GaS, sheet, +1.2% biaxial strain in its plane by PBE -> E_strained − E_unstrained 2.113 meV atom⁻¹, mean in-plane 2D stress (positive = tensile) 1.115 N/m
MoSiC₂ [P6₃mc], +1% biaxial strain in the (0001) plane by SevenNet-l3i5 (machine-learned potential) -> E_strained − E_unstrained 3.062 meV atom⁻¹, half-trace of the in-plane stress tensor (compression negative) 4.181 GPa
HfSSe [P3m1], +1% biaxial strain in the (0001) plane by LDA -> E_strained − E_unstrained 2.117 meV atom⁻¹, half-trace of the in-plane stress tensor (compression negative) 1.567 GPa
Ga₃AlSb₃As [Amm2], +2.4% biaxial strain in the (001) plane, other dimensions held by PBE -> E_strained − E_unstrained 10.29 meV atom⁻¹, half-trace of the in-plane stress tensor (compression negative) 2.394 GPa
Zn4Te3S [P-43m], -1.6% biaxial strain in the (001) plane by Stillinger-Weber (force field) -> E_strained − E_unstrained 4.231 meV atom⁻¹, half-trace of the in-plane stress tensor (compression negative) -1.690 GPa
GeS2, sheet, -0.8% biaxial strain in its plane by PBEsol -> E_strained − E_unstrained 1.320 meV atom⁻¹, mean in-plane 2D stress (positive = tensile) -0.630 N/m
IrCoNi₂Si₄ [Pm], -1.2% biaxial strain in the (001) plane by PET-MAD-S 1.6 (machine-learned potential) -> E_strained − E_unstrained 3.582 meV atom⁻¹, half-trace of the in-plane stress tensor (compression negative) -3.900 GPa
K₂AgFeF₆ [Fm3̄m], +1% uniaxial strain along [111] by CHGNet 0.3.0 (machine-learned potential) (remark: not the ground state) -> E_strained − E_unstrained 0.018 meV atom⁻¹, uniaxial stress (tension positive) 0.063 GPa
TaVSe₅ [Pm], -1% biaxial strain in the (001) plane by PET-OMat-S+D3(BJ) (machine-learned potential) -> E_strained − E_unstrained 0.709 meV atom⁻¹, half-trace of the in-plane stress tensor (compression negative) -0.428 GPa
SnSi₅ [P2₁/m], -1% biaxial strain in the (001) plane by LDA -> E_strained − E_unstrained 2.410 meV atom⁻¹, half-trace of the in-plane stress tensor (compression negative) -1.526 GPa
WMoTe₄ [C2/m], -0.8% uniaxial strain along [001] by rev-vdW-DF2 -> E_strained − E_unstrained 0.656 meV atom⁻¹, uniaxial stress (tension positive) -0.994 GPa
Ge3Si5 [Pm], -1.6% uniaxial strain along [100] by GFN1-xTB (tight binding) -> E_strained − E_unstrained 2.100 meV atom⁻¹, uniaxial stress (tension positive) -1.829 GPa
Cd₂HfTiO₆ [R3], -1% biaxial strain in the (0001) plane by PET-OMat-S (machine-learned potential) -> E_strained − E_unstrained 2.522 meV atom⁻¹, half-trace of the in-plane stress tensor (compression negative) -3.284 GPa
KLiTe [P4/nmm], +3% biaxial strain in the (001) plane, other dimensions held by PET-OMAD-S (machine-learned potential) -> E_strained − E_unstrained 7.040 meV atom⁻¹, half-trace of the in-plane stress tensor (compression negative) 1.212 GPa
HfSnPtSe₆ [P3m1], +1% uniaxial strain along [1-100] by PBE+D3(BJ) -> E_strained − E_unstrained 0.723 meV atom⁻¹, uniaxial stress (tension positive) 1.024 GPa
Zn2SSe [R3m], +2.4% uniaxial strain along [0001] by SevenNet-0 (machine-learned potential) -> E_strained − E_unstrained 3.542 meV atom⁻¹, uniaxial stress (tension positive) 2.159 GPa
MgZnO2 [P-6m2], -1% biaxial strain in the (10-10) plane by LDA -> E_strained − E_unstrained 1.462 meV atom⁻¹, half-trace of the in-plane stress tensor (compression negative) -1.803 GPa
CdHgZn₂S₄ [P3m1], -3% biaxial strain in the (0001) plane, other dimensions held by Stillinger-Weber (force field) -> E_strained − E_unstrained 23.89 meV atom⁻¹, half-trace of the in-plane stress tensor (compression negative) -5.730 GPa
Pb₂ZrTiO₆ (PZT 50/50) [Pmm2], -1.2% biaxial strain in the (010) plane by LDA -> E_strained − E_unstrained 2.819 meV atom⁻¹, half-trace of the in-plane stress tensor (compression negative) -2.919 GPa
InAs (indium(III) arsenide), +0.75% uniaxial strain along [111] by PBE -> E_strained − E_unstrained 0.388 meV atom⁻¹, uniaxial stress (tension positive) 0.589 GPa
Nb₂O₅ (niobia) [Cmmm], +2.4% uniaxial strain along [100] by r²SCAN (remark: doubtful: it includes the strain energy of another functional's geometry) -> E_strained − E_unstrained 8.500 meV atom⁻¹
Sb₂SSeTe, two-dimensional structure, +3% biaxial strain in its plane by PBE -> E_strained − E_unstrained 13.21 meV atom⁻¹, mean in-plane 2D stress (positive = tensile) 2.326 N/m
GaAlAs₂ [P3m1], -0.8% biaxial strain in the (0001) plane by PBE -> E_strained − E_unstrained 1.489 meV atom⁻¹, half-trace of the in-plane stress tensor (compression negative) -1.249 GPa
Ir₂PtNiSi₄ [Pm], +1.2% uniaxial strain along [100] by PET-OMat-S (machine-learned potential) -> E_strained − E_unstrained 1.424 meV atom⁻¹, uniaxial stress (tension positive) 2.755 GPa
C40 chromium disilicide, +1.2% uniaxial strain along [0001] by PET-MAD-S 1.6 (machine-learned potential) -> E_strained − E_unstrained 1.635 meV atom⁻¹, uniaxial stress (tension positive) 3.683 GPa
alpha-lithia, -2% biaxial strain in the (111) plane by LAK (remark: doubtful: the cell isn't fully relaxed) -> E_strained − E_unstrained 4.066 meV atom⁻¹, half-trace of the in-plane stress tensor (compression negative) -5.297 GPa
LiOH (lithium hydroxide) [R3m], -4.5% uniaxial strain along [0001] by r²SCAN -> E_strained − E_unstrained 5.182 meV atom⁻¹, uniaxial stress (tension positive) -4.869 GPa
V5CN4 [R-3m], +2% biaxial strain in the (11-20) plane, other dimensions held by PET-OMAD-S (machine-learned potential) -> E_strained − E_unstrained 13.94 meV atom⁻¹, half-trace of the in-plane stress tensor (compression negative) 12.46 GPa
CdI2-type magnesium iodide [P3̄m1], -1.6% biaxial strain in the (0001) plane by r²SCAN+D3(BJ) -> E_strained − E_unstrained 3.538 meV atom⁻¹, half-trace of the in-plane stress tensor (compression negative) -1.059 GPa
SrScSn₂Si₂ [Amm2], -1% biaxial strain in the (001) plane by PET-OMat-S (machine-learned potential) -> E_strained − E_unstrained 1.506 meV atom⁻¹, half-trace of the in-plane stress tensor (compression negative) -1.008 GPa
CoNiAl₂ [P2/m], +1.5% biaxial strain in the (010) plane by MACE-MPA-0 (machine-learned potential) -> E_strained − E_unstrained 4.688 meV atom⁻¹, half-trace of the in-plane stress tensor (compression negative) 4.010 GPa
Zn₂SnGeO₆ [R3], -1.5% biaxial strain in the (0001) plane by rigid-ion Morse (force field) -> E_strained − E_unstrained 5.921 meV atom⁻¹, half-trace of the in-plane stress tensor (compression negative) -6.284 GPa